At the r2SCAN+D3(BJ) level, a freestanding sheet of BiBr3 (space group P21/c, No. 14) (2-layer-thick film) shows an electron affinity of 4.1 eV.